compound	symmetry	case	theory	remark	result
tetragonal CmTeCl	P4/nmm, #129	at 600 K	r²SCAN+rVV10	-	cutoff frequency for 50% of the phonon heat transport in 100 nm grains 67 cm⁻¹; cutoff frequency for 90% of the phonon heat transport in 100 nm grains 206 cm⁻¹
YVO4	I41/amd	electrons	r²SCAN + spin-orbit coupling	-	Seebeck coefficient S at T = 300 K and doping concentration 1e+18 cm⁻³ -518 uV/K; Seebeck coefficient S at T = 300 K and doping concentration 1e+19 cm⁻³ -322 uV/K; Seebeck coefficient S at T = 300 K and doping concentration 1e+20 cm⁻³ -142 uV/K; Seebeck coefficient S at T = 300 K and doping concentration 1e+21 cm⁻³ -38 uV/K
hexagonal K2TiF6	P63mc, #186	conduction-band electrons	HSE06 + spin-orbit coupling	The electrons are so heavy that they may hop rather than move in bands, which the calculation assumes	Seebeck coefficient S at T = 600 K and doping concentration 1e+18 cm⁻³ -922 uV/K; Seebeck coefficient S at T = 600 K and doping concentration 1e+19 cm⁻³ -724 uV/K; Seebeck coefficient S at T = 600 K and doping concentration 1e+20 cm⁻³ -525 uV/K; Seebeck coefficient S at T = 600 K and doping concentration 1e+21 cm⁻³ -325 uV/K
tetragonal LaCu2Ge2	I4/mmm, #139	-	r2SCAN	-	plasma frequency 5.1 eV; rms Fermi velocity √⟨v_F²⟩ 0.79 ×10⁶ m/s; ω_log 13 meV; root-mean-square phonon energy ħω_2 weighted by electron–phonon coupling 16 meV; λ⟨(ħω)²⟩ 87 meV²; phonon energy at 50% of the integrated e-ph coupling strength λ 13 meV